First-principles data

formula; case; functional; remark; result
amorphous SiO2 with 4.1 OH groups/nm²; "C atom (in C12H14Hf; bonded to 3 C and Hf; one of 2 alike) of the adsorbed product of the step O-H* + O-Hf(MeCp)2(OMe)* → (O)2Hf(MeCp)2* + MeOH (earlier: Hf(MeCp)2Me(OMe) binds at O-H and loses Me as CH4), coverage 0.69 per nm²"; r2SCAN on r2SCAN+rVV10 geometries; "one small patch, and a learned potential made the glass; the surface is metastable, as it has a lower form; the product may have lower forms"; "Bader charge of C (ground state) -0.11 e; Bader charge of C (with the core hole, counting its charge) -1.26 e; adsorbate's gain of Bader electrons with the core hole (which overstates the charge transfer) 0.11; range of the initial-state C 1s shifts over the like atoms (highest less lowest) 0.07 eV"
bare Mo(110) slab; "C atom (in CH3; bonded to 3 H, and to 3 Mo of the surface) of the adsorbed product of the step InMe3 → InMe2* + Me*, coverage 0.89 per nm²"; r2SCAN on r2SCAN+rVV10 geometries; the product may have lower forms; "Bader charge of C (ground state) -0.60 e; Bader charge of C (with the core hole, counting its charge) -1.29 e; adsorbate's gain of Bader electrons with the core hole (which overstates the charge transfer) 0.67"
hydroxyl-covered monoclinic HfO2(-111) with OH densities of 2.3 nm⁻² (terminal) and 2.3 nm⁻² (bridging); "C atom (in CH3O3S; bonded to 3 H and S) of the adsorbed product of the step OH* + MeSO3H → O3SMe* + H2O, coverage 0.76 per nm²"; r2SCAN on r2SCAN+rVV10 geometries; the product may have lower forms; "Bader charge of C (ground state) -0.19 e; Bader charge of C (with the core hole, counting its charge) -1.18 e; adsorbate's gain of Bader electrons with the core hole (which overstates the charge transfer) 0.12"
O-terminated TiN(111) (1 ML of O on the sites of the next N layer, with H on one third of the O atoms); "C atom (in C5H9N2, which has no bond to the surface; bonded to H, C and N; one of 2 alike) of reacted 1,3-dimethylimidazol-2-ylidene (turned into C5H9N2 (with H from the slab, with no bond to the surface)), coverage 1.08 per nm²"; r2SCAN on r2SCAN+rVV10 geometries; "an idealized termination; other products may be lower; the hole is probably overscreened in this small cell; a charge-transfer final state, so the main line may lie higher"; "Bader charge of C (with the core hole, counting its charge) -0.80 e; adsorbate's gain of Bader electrons with the core hole (which overstates the charge transfer) 0.93"
Ru(0001) slab with an ordered (2×2) overlayer of O adatoms in threefold hcp positions (¼ monolayer); "C atom (bonded to 3 H and C; one of 3 alike) of intact adsorbed tBuNH2, coverage 0.99 per nm²"; r2SCAN on r2SCAN+rVV10 geometries; the hole is probably overscreened in this small cell; "Bader charge of C (with the core hole, counting its charge) -1.12 e; adsorbate's gain of Bader electrons with the core hole (which overstates the charge transfer) 0.26"
gaseous pyrrole; "C atom (bonded to H and 2 C; one of 2 alike), isolated molecule"; r2SCAN on r2SCAN+rVV10 geometries; -; "Bader charge of C (ground state) -0.08 e; Bader charge of C (with the core hole, counting its charge) -1.21 e"
bare CoSi2(111) slab whose topmost trilayer is Si–Co–Si; "C atom (in C4H12NSi; bonded to 3 H and C; one of 2 alike) of reacted SiH3(NEt2) (split into C4H12NSi (on Co and Si) and H (on Co and Si)), coverage 0.91 per nm²"; r2SCAN on r2SCAN+rVV10 geometries; other products may be lower; "Bader charge of C (ground state) -0.01 e; Bader charge of C (with the core hole, counting its charge) -1.12 e; adsorbate's gain of Bader electrons with the core hole (which overstates the charge transfer) 0.38; range of the initial-state C 1s shifts over the like atoms (highest less lowest) 0.22 eV"
bare RuAl(110); "C atom (bonded to 2 H and 2 C; one of 2 alike) of intact adsorbed tricarbonyl(1,3-cyclohexadiene)ruthenium, coverage 1.00 per nm²"; r2SCAN on r2SCAN+rVV10 geometries; a charge-transfer final state, so the main line may lie higher; "Bader charge of C (with the core hole, counting its charge) -1.09 e; adsorbate's gain of Bader electrons with the core hole (which overstates the charge transfer) 0.78"
(2×1)-reconstructed Si(100) surface with each dimer atom capped by one Cl; "C atom (in CH3; bonded to 3 H, and to Si of the surface) of reacted AlMe2(OiPr) (split into C4H10AlClO (with Cl from the slab, with no bond to the surface) and CH3 (on Si)), coverage 0.85 per nm²"; r2SCAN on r2SCAN+rVV10 geometries; other products may be lower; "Bader charge of C (ground state) -0.79 e; Bader charge of C (with the core hole, counting its charge) -1.44 e; adsorbate's gain of Bader electrons with the core hole (which overstates the charge transfer) 0.30"
hydroxylated α-Al2O3(0001) slab carrying 15.3 bridging OH groups per square nanometer of surface; "C atom (in C3H8AlO2; bonded to 3 H and C; one of 2 alike) of the adsorbed product of the step O-AlMe(OiPr)* + H2O → O-Al(OH)(OiPr)* + CH4 (earlier: AlMe2(OiPr) monomer binds at O-H and loses Me as CH4), coverage 0.73 per nm²"; r2SCAN on r2SCAN+rVV10 geometries; the product may have lower forms; "Bader charge of C (ground state) 0.01 e; Bader charge of C (with the core hole, counting its charge) -1.10 e; adsorbate's gain of Bader electrons with the core hole (which overstates the charge transfer) 0.07; range of the initial-state C 1s shifts over the like atoms (highest less lowest) 0.06 eV"
hydroxylated m-ZrO2(-111) slab with 4.5 bridge-bonded OH per nm² of surface; "C atom (in C4H9S; bonded to 2 H, C and S) of reacted BuSH (split into C4H9S (on Zr) and H (on O)), coverage 0.75 per nm²"; r2SCAN on r2SCAN+rVV10 geometries; other products may be lower; "Bader charge of C (ground state) -0.04 e; Bader charge of C (with the core hole, counting its charge) -1.06 e; adsorbate's gain of Bader electrons with the core hole (which overstates the charge transfer) 0.19"
additional C atom in a-W2N; in one cell, at the highest saddle of the easiest endless path, with nearby atoms W 1.97, W 2.05, W 2.13, W 2.13, W 2.13 Å away; r2SCAN; a learned potential made the glass; "Bader charge of C -1.43 e; rough partial volume of C 8.1 Å³; largest displacement of a host atom (one of W) 0.43 Å"